Simulation summary

formula, symmetry, functional, volume [Å³ per atom]
VO2F, P212121, r2SCAN, 13.4